formula & space group & case & functional & remark & result \\
\hline
alpha-quartz silica & P3$_2$21 & interstitial S diffusion, path: the lowest for long-range travel along one line, charge 0 & HSE06 & a rival form or path lies close; not checked against measurements & activation volume for migration (positive when the barrier increases with pressure) -9.8 Å3; slope of migration energy vs. tensile biaxial strain in the (001) plane 12 meV/%; smallest signed change in migration barrier per unit tensile strain over all orientations, uniaxial stress along [100] -7 meV/%; upper limit over orientations of the slope of hopping barrier versus tensile strain, uniaxial loading along [100] 26 meV/% \\
molybdenum (Mo) & Im$\bar{3}$m & suspended (110)-oriented film, 1.12 nm in thickness,, 5 atomic planes, ordered array of 7.1 F adatoms per nm² on the upper surface & r2SCAN & not checked against measurements & surface binding energy per adsorbed F atom with respect to ½ F$_2$ (negative if favourable, not ZPE-corrected) -4.30 eV \\
InGaZnO$_4$ (amorphous, quench rate = 270 K/ps) & - & O vacancy holding one H (charge +1) & r2SCAN & not checked against measurements; a learned potential made the glass; without the cell's charged background, about 0.2 eV higher per unit of positive charge; with the core hole its sign may differ; some sites include a lasting rearrangement of the glass & initial-state ΔE$_B$(O 1s) (mean for the defect's O neighbors within 4 Å, referenced to the same atoms in the defect-free cell, averaged over 24 sites) 0.11 eV; minimum over 24 defect sites of the mean initial-state O 1s core-level binding-energy shift of O atoms within 4 Å of the defect, relative to the same atoms without the defect -0.24 eV; highest of 24 per-site averages of the initial-state O 1s XPS binding energy shift for oxygen within 4 Å of the defect, with respect to the same atoms in its absence 0.34 eV \\
CH4 adsorbed on bare Si(100), with buckled dimers (p(2×2)) & - & coverage 0.85 per nm², intact & r2SCAN+rVV10 & this method missed its lab check & adsorption energy E$_{ads}$ (negative = exothermic) -0.18 eV \\
clean copper (111) surface & - & reaction SiH3(NiPr2) → C6H16NSi* + H* (by C-H scission; SiH3(NiPr2) = (diisopropylamino)silane), 0.88 nm² slab cell, gas phase at 10 Pa & transition-state theory on r2SCAN+rVV10 & this method missed its lab check on sticking probabilities; with estimated vibrations & log10(A / s⁻¹) for the reaction from the adsorbed state at 250 °C 13.4; base-10 logarithm of the unimolecular rate constant from the adsorbed state in s⁻¹ at 250 °C 3.4 \\
hafnium oxide (HfO$_2$) & Pca2$_1$ & Ag dopant on a Hf site & HSE06 & - & PL band width W(300 K) for electron capture by the -2 state 0.69 eV \\
clean ruthenium (0001) surface & - & reaction C6H18NSi2* + H2O → SiMe3(NHSiMe3) + OH* at a full inhibitor layer of hexamethyldisilazane (bound by SiMe3(NHSiMe3) → Si2C6H18N* + ½ H2; 1.9 per nm²), 1.57 nm² periodic slab model & optB88-vdW//r2SCAN+rVV10 & r2SCAN+rVV10 missed its lab check on layers' densities and losses & barrier height measured from the adsorbed state 0.85 eV; E$_{TS}$ relative to the separated reactants 0.36 eV; largest barrier from a minimum on the path itself 1.04 eV; ΔE$_{rxn}$ (separated reactants → adsorbed products) -0.34 eV; overall energy change of reaction from isolated reactants to isolated products 0.74 eV; reaction energy for desorption of the gaseous product 1.08 eV \\
the gas-phase dissociation SiEtCl2⁻ → SiEtCl⁻ + Cl & - & - & ωB97M-V//ωB97X-D3(BJ) & not checked against measurements & dissociation energy D_0 4.79 eV \\